Computed values

Calculations on Al substituting for Sn in Ag2MnSnS4 (space group I-42m) (1 in 4) with HSE06 yield an energy of substitution of -0.95 eV.
Calculations on Ca_Y (next to 6 Ag and 4 Au) in Ag3AuY2 (space group P4mm) (1/8 substitution) with r2SCAN yield a density of states within about 0.4 eV of the Fermi energy of 0.355 states/eV per atom.